Calculated properties

When Ba on Si's site in 4H-SiC (P63mc) (on the 2a site with 4 C neighbours at a mean 1.88 Å) is calculated with r2SCAN with HSE06 band edges, the most positive stable charge is 2 e and the minimum stable charge q_min is -2 e.
We ran DD-RSH-CAM on Cl substituting for Se in 2H-tungsten diselenide (remark: a further charge may be stable; this method missed its lab check) and found that its most positive stable charge is 1 e and its minimum stable charge q_min is 0.00 e.
When Gd substituting for Mo in 2H-molybdenum disulphide is calculated with DD-RSH-CAM (remark: this method missed its lab check), the most positive stable charge is 0.00 e.
We ran r2SCAN with HSE06 band edges on an As interstitial defect in silicon-I (remark: a lower state may be missing) and found that its most positive stable charge is 1 e and its minimum stable charge q_min is -1 e.
We ran HSE06 hybrid DFT on interstitial Zn in rutile SnO2 (P42/mnm) (remark: a further charge may be stable; a lower state may be missing; this method missed its lab check) and found that its most positive stable charge is 2 e and its minimum stable charge q_min is 0.00 e.
We ran HSE06 hybrid DFT on Mn on Ge's site in GeSi3 (P-4m2) (an ordered alloy) (remark: a charge may not be stable; this method missed its lab check) and found that its most positive stable charge is 1 e.
When a Cu interstitial defect in cubic yttria (No. 206) is calculated with r2SCAN with HSE06 band edges (remark: a lower state may be missing; the carriers may be the host's own; a charge may not be stable; a further charge may be stable), the most positive stable charge is 3 e.
When Cu on Ti's site in rutile TiO2 (P42/mnm) is calculated with HSE06 hybrid DFT (remark: a further charge may be stable; this method missed its lab check), the most positive stable charge is 0.00 e and the minimum stable charge q_min is -3 e.
When a C interstitial defect in 2H-molybdenum diselenide is calculated with HSE06 hybrid DFT (remark: a lower state may be missing; this method missed its lab check), the most positive stable charge is 0.00 e and the minimum stable charge q_min is -2 e.
We ran r2SCAN with HSE06 band edges on Ga substituting for Al in Al7BN8 (No. 8) (ordered-alloy cell, site 4b, N coordination number 4, mean interatomic distance to these N atoms 1.90 Å) (remark: a further charge may be stable) and found that its most positive stable charge is 2 e and its minimum stable charge q_min is 0.00 e.
We ran HSE06 hybrid DFT on W on Si's site in zinc-blende GeSi (F-43m) (remark: a charge may not be stable) and found that its most positive stable charge is 0.00 e and its minimum stable charge q_min is -1 e.
When La substituting for Be in wurtzite beryllium oxide (No. 186) is calculated with r2SCAN with HSE06 band edges (remark: the carriers may be the host's own; a further charge may be stable; this method missed its lab check), the most positive stable charge is 1 e.
When Al substituting for Zr in HZO (No. 4) (alloy with an ordered atomic arrangement) is calculated with r2SCAN with HSE06 band edges (remark: a further charge may be stable; this method missed its lab check), the most positive stable charge is 1 e and the minimum stable charge q_min is -1 e.
We ran HSE06 hybrid DFT on a Zn interstitial defect in hawleyite (cadmium sulphide) (remark: a further charge may be stable; a lower state may be missing; this method missed its lab check) and found that its most positive stable charge is 2 e and its minimum stable charge q_min is 0.00 e.
When a Cu interstitial defect in In3AlAs4 (No. 215) (alloy with an ordered atomic arrangement) is calculated with HSE06 hybrid DFT (remark: a lower state may be missing; this method missed its lab check), the most positive stable charge is 1 e and the minimum stable charge q_min is 0.00 e.
We ran r2SCAN with HSE06 band edges on Rh substituting for Ga in zinc-blende gallium arsenide and found that its most positive stable charge is 1 e.